Simulation summary

transition-state theory on r²SCAN+rVV10 predicts that the reaction C2H3O2* → C2H3O* + O* at a full inhibitor layer of acetic acid (bound by AcOH → C2H3O2* + H*; 3.2 per nm²) on clean C54-TiSi2(001) surface (1.57 nm² cell) (remark: this method missed its lab check on layers' densities and losses; no saddle was found; the slab has a lower form) has a lg(r_f / s⁻¹) per site, reverse reaction excluded, T = 250 °C of 11.7.

PBEsol ΔSCF on r²SCAN geometries gives a P–H defect pair (P_N–H_i) in gallium nitride (charge +1, atom: N with 1 H at 1.02 Å and 3 Ga at 1.95 to 1.98 Å, 1.0 Å from the defect) (remark: such values missed their lab check) a N 1s core-level shift (CLS) referenced to the ideal bulk crystal of 1.03 eV.